{"compound": "reaction Ir(MeCp)(chd)* → Ir(cyclo[C(CH2)CHCHCHCH])(chd)* + H* on Ir(111) precovered with 5.6 NH per nm²", "system": "1.61 nm² cell, chd: 1,3-cyclohexadiene", "method": "rev-vdW-DF2", "remark": "this method missed its lab check on clean surfaces' barriers; the layer has a lower arrangement that the search missed; the barrier may be too high, as the path starts above the reactants' lowest state; the search may have missed a lower arrangement of the layer", "activation energy from the adsorbed reactant [eV]": 1.24, "energy of the activated complex relative to the reactant in the gas phase [eV]": 0.25}
{"compound": "short-circuited metal-insulator-metal stack (metal: Mo(110), insulator: wurtzite GaN(0001))", "system": "8 cation planes thick, bcc Mo strained to fit the film, abrupt single-domain model, planes counted from the interface that the polarization points away from", "method": "r2SCAN+rVV10", "remark": "not checked against measurements", "PDOS of cation plane 7 at the Fermi level [per eV per cation]": 0.012, "PDOS of cation plane 8 at the Fermi level [per eV per cation]": 0.048}
{"compound": "organosilicate glass (SiCOH) with CH3/Si = 2/3 (Si₂₇C₁₈O₄₅H₅₄ model)", "system": "one N2 molecule, saddle-point configuration at one amorphous cell's bottleneck, nearest atom 1.9 Å from the bottleneck center in the gas-free matrix, minimum penetrant–matrix distance N–H 2.29 Å", "method": "r2SCAN+rVV10", "remark": "the glass is a bond-switching model", "ω_harm of the guest (highest mode, fixed host) [cm⁻¹]": 2490, "2nd highest harmonic frequency from the guest-only partial Hessian [cm⁻¹]": 200, "3rd highest harmonic frequency of the guest (host atoms fixed) [cm⁻¹]": 180, "guest harm. vib. freq. (4th highest, glass fixed) [cm⁻¹]": 140, "guest harm. vib. freq. (5th highest, glass fixed) [cm⁻¹]": 130}
{"compound": "4-atom Ag cluster on Ru(0001), with a full layer of H in fcc hollows", "system": "most stable cluster geometry obtained, surface reaction not included", "method": "RPBE", "remark": "the same calculation in r2SCAN+rVV10 missed its lab check", "binding energy per atom relative to isolated adatoms (positive = bound) [eV]": 0.37, "single-atom removal energy, referenced to an isolated adatom on the surface [eV]": 0.58, "energy per metal atom referenced to the bulk phase of the metal [eV]": 0.53, "average binding energy per atom of the supported cluster, free-atom reference (positive = bound) [eV]": 1.48, "E_2 + E_2 − E_N (adsorbed clusters, N the total number of atoms) [eV]": 1.22}
{"compound": "amorphous Si3N4 with 4.3 NH2 and 4.3 NH per nm², carrying the product of N-H* + MoO2Br2 → N-MoO2Br* + HBr", "system": "reaction MoO2Br* + H2 → MoHOBr(OH)*, 1.16 nm² cell, gas at 10 Pa", "method": "transition-state theory on HSE06-D3(BJ)//r2SCAN+rVV10", "remark": "not checked against measurements; a lower path may exist; its edge-sharing tetrahedra may be unusually reactive; one patch of a glass that a learned potential made; the precursor's own reaction is doubtful; the product can fall back, so it assumes a further step that takes 1 s; the slab has a lower form; with estimated vibrations", "log10(net TOF / s⁻¹) at 150 °C, without competing reactions": -22.2, "log10(net TOF / s⁻¹) at 250 °C, without competing reactions": -18.7, "log10(net TOF / s⁻¹) at 350 °C, without competing reactions": -17.6, "log10(net TOF / s⁻¹) at 450 °C, without competing reactions": -16.8}
{"compound": "gaseous ZrH2Cl", "system": "name: chlorodihydridozirconium", "method": "ωB97M-V//ωB97X-D3(BJ)", "remark": "not checked against measurements; a structure keeps a stray imaginary mode; a ground state's spin is unsure", "AEA [eV]": 1.06}
{"compound": "α-quartz O₂Si", "system": "complex formed by germanium replacing silicon and a native oxygen interstitial, charge +1, spin 1/2, about C1 symmetry, nucleus: O with 1 O at 1.31 Å and 1 Ge at 1.93 Å, part of the defect and with the most spin", "method": "r2SCAN on HSE06 geometries", "remark": "the sign means little, as η is near 1", "¹⁷O nuclear quadrupole coupling e²Qq/h [MHz]": -13.7}
{"compound": "an O dangling bond (backed by one Si) with F in place of the O near the interface of SiO2 on Si(001)", "system": "4.0 Å into the amorphous SiO2 from interface 1", "method": "HSE06 hybrid DFT", "remark": "one site in one model; not checked against measurements", "passivation reaction energy (negative if exothermic) exchanging atoms with F2 molecules and O2 molecules (Fermi level at mid-gap of Si) [eV]": -2.50}
{"compound": "gas-phase reaction AlH2(EtCp) → AlH + EtCpH", "system": "EtCpH: 1-ethylcyclopentadiene", "method": "ωB97M-V//PBE0-D3(BJ)", "remark": "this method missed its lab check on main-group barriers; a bond opens before this saddle, over an unknown barrier", "activation enthalpy at 298 K (one step) [kJ/mol]": 210.9}
{"compound": "the gas-phase dissociative ionization e⁻ + NiCp(allyl) → NiCp + allyl⁺ + 2 e⁻", "method": "PBE0-D3(BJ)//ωB97X-D3(BJ)", "remark": "not checked against measurements", "thermochemical threshold at 0 K [eV]": 11.07}
{"compound": "the reaction H2* → 2 H* on Si-terminated tetragonal MoSi2(112) precovered with 16.9 F per nm²", "system": "1.24 nm² cell", "method": "harmonic transition-state theory on r2SCAN+rVV10//rev-vdW-DF2", "remark": "the same calculation in rev-vdW-DF2 missed its lab check on clean surfaces' barriers; the barrier may be too high, as the path starts above the reactants' lowest state; the surface itself rearranges; the layer rearranges into a higher form than its reference, and a lower one may exist; may include a further rebuilding of the surface; the saddle is mainly another motion than the bond's breaking", "log10 of the reactive uptake coefficient at 300 °C, excluding site blocking by the layer": -12.3}
{"compound": "gaseous Pt(PF3)4", "system": "10 Pa in N₂ carrier gas at 100 Pa", "method": "unimolecular rate theory on ωB97M-V//PBE0-D3(BJ)", "remark": "this method missed its lab check on main-group rates", "log10 of an upper bound on the total one-step unimolecular decomposition rate in s⁻¹ at 100 °C": 4.9, "log10 of an upper bound on the total one-step unimolecular decomposition rate in s⁻¹ at 200 °C": 6.3, "log10 of an upper bound on the total one-step unimolecular decomposition rate in s⁻¹ at 300 °C": 6.7, "log10 of an upper bound on the total one-step unimolecular decomposition rate in s⁻¹ at 400 °C": 6.8}
{"compound": "H-covered Si(001)-2×1", "system": "reaction Ge2H6(g) + H* → GeH3* + GeH4(g) (exchange with a surface group; the molecule's Ge atom gives one of its own H atoms to the leaving group, and takes the surface's) at a surface Ge atom next to Ge, in-plane supercell area 2.36 nm²", "method": "RPBE//r2SCAN+rVV10", "remark": "not checked against measurements", "pre-reaction adsorption energy, negative when bound [eV]": 0.39, "energy change on going from the separated reactants to the separated products [eV]": -0.09, "energy change from separated reactants to products still adsorbed on the surface [eV]": 0.10, "energy needed to release the adsorbed product into the gas phase [eV]": -0.19}
{"compound": "substitutional In on the Ti site at the (101)-oriented head-to-tail 90° domain wall of tetragonal PbTiO₃", "system": "DW area 89 Å² per defect, defect charge state -1, frac. coords. (0.5, 0.5, 0.5) in the nonpolar parent cell", "method": "HSE06 on r2SCAN+rVV10 geometries", "remark": "not checked against measurements; the periodic cell distorts the wall's potential step; uncorrected for its images' field, which can attract the wall", "binding energy of the defect to the domain wall, positive for attraction [eV]": 0.136, "absolute energy difference between the two domains [eV]": 0.002}
{"compound": "polar orthorhombic (Pca21) Hf₀.₅Zr₀.₅O₂ with Al on 12.5% of the cation sites and compensating vacancies on 3.12% of the O sites", "system": "film orientation (001), 0% biaxial strain, Hf₁₄Zr₁₄Al₄O₆₂ simulation cell, one quasi-random structure", "method": "DFT (PBEsol)", "remark": "not checked against measurements; the polar phase is strongly distorted; a more distorted form of the stress-free polar phase is lower", "theoretical bandgap energy (counting any defect levels) [eV]": 3.4}
{"compound": "gas-phase reaction SbH2Br → SbH2 + Br", "method": "PBE0-D3(BJ)", "Sb-Br bond length to the leaving ligand in the reactant [Å]": 2.512, "total WMBO to the leaving ligand": 0.90, "k_rel (relaxed force constant) of the bond undergoing dissociation [N/m]": 181, "total Bader charge of the departing ligand in the reactant complex [e]": -0.49, "vertical electronic dissociation energy (unrelaxed fragments) [kJ/mol]": 287}